Calculated properties

| compound | system | theory | remark | result |
|---|---|---|---|---|
| a-InGaZnO4 with OH (reconstructed) + 0.9 HF nm⁻² | recoil ejection of F from the surface, kick along the outward normal to the F atom, which has 1 F-Ga bond to the surface and lies 0.22 Å below the highest atom, 1.16 nm² cell at 0 K, one trajectory after a recoil of 5.699 eV | r²SCAN molecular dynamics | the fragment may still share charge with the slab where its flight was stopped; a learned potential made the glass | vertical rise Δz of F at 7.27 fs 0.54 Å; vertical rise Δz of F at 15.44 fs 1.07 Å; vertical rise Δz of F at 24.42 fs 1.57 Å; vertical rise Δz of F at 33.42 fs 2.02 Å; vertical rise Δz of F at 45.42 fs 2.54 Å; vertical rise Δz of F at 57.42 fs 3.03 Å |
| encounter complex for gas-phase conversion of Rh(CH2CHCH2)(CO)2 and Ga(CH3)3 into Rh(CH3)(CO)2 and Ga(CH2CHCH2)(CH3)2 by ligand exchange | singlet | PW6B95-D3(BJ)//ωB97X-D3(BJ) | not checked against measurements | 298 K enthalpy referenced to the isolated reactants -45.4 kJ/mol |
| the reaction ZrF4* + AlCl2* → AlCl2F* + ZrF3* on Al-terminated D023-ZrAl3(110) | - | rev-vdW-DF2 | this method puts whole depositions too far uphill | surface reaction energy ΔE, each adsorbate in its own cell 0.46 eV |
| CH3C(O)2CHC(CH3)O on Pt(111) | - | r²SCAN+rVV10//rev-vdW-DF2 | the same calculation in rev-vdW-DF2 missed its lab check | ΔE_form with CH4, H2O and H2 gases as the energy reference 6.46 eV |